O₂/Mo(110) system without coadsorbates by the mean of r2SCAN and BEEF-vdW → ΔE‡(O₂ dissociation) 0.00 eV, dissociative ΔE_ads of O₂ -8.25 eV, surface work function φ prior to O₂ adsorption 4.71 eV
O₂ on O-covered Rh(111) (θO = 1/2 ML) at a strain of -2% by the mean of r2SCAN and BEEF-vdW → ΔE‡(O₂ dissociation) 0.71 eV, dissociative ΔE_ads of O₂ -0.96 eV, surface work function φ prior to O₂ adsorption 6.48 eV
O₂ on O-covered Ru(0001) (θO = 1/2 ML) at a strain of +2% by r2SCAN → ΔE‡(O₂ dissociation) 0.00 eV, dissociative ΔE_ads of O₂ -4.04 eV, surface work function φ prior to O₂ adsorption 5.74 eV